Calculated properties

p(2×1)-O/Mo(110) (0.5 ML, threefold hollow), surface Mo atom (bonded to O and 10 Mo, and to Br of the adsorbate; 1.1 Å below the adsorbate-free surface's top heavy atom) beside reacted HBr (split into Br (on Mo) and H (on Mo)), surface concentration Γ = 0.89 nm⁻² by r2SCAN on r2SCAN+rVV10 geometries (remark: other products may be lower) → Bader charge of Mo (ground state) 0.46 e, Bader charge of Mo (with the core hole, counting its charge) 0.01 e